First-principles data

B3LYP-D4/C-PCM predicts that the second intermediate in the aqueous cleavage of the Si-O bond of Si(OH)F2-OSiH3 (a cluster model of SiO2) by acid hydrolysis with H3O⁺ (3 further explicit waters, etchant at 1 mol/L, associative path; at this point: adduct) has a Si–O(leaving group) distance of 1.867 Å.